crystal, theory, energy per unit interface area [J/m²]
RuO2 on BAs(001), r2SCAN meta-GGA, -3.24
TiN–CdSe(10-10) interface, r2SCAN meta-GGA, 1.40
Zn–BeTe(110) interface, r2SCAN meta-GGA, 0.449
Zr5Si3–ZnTe(001) interface, r2SCAN meta-GGA, 0.246
LaSi2 on GaSb(001), r2SCAN meta-GGA, -0.908
Sr5Si3–SiGe(100) interface, r2SCAN meta-GGA, -0.186
ZrB2 on Ga2AsP(110), r2SCAN meta-GGA, 1.37
CoSi–CdS(0001) interface, r2SCAN meta-GGA, 1.70
Ho on ZnSe(110), r2SCAN meta-GGA, -4.43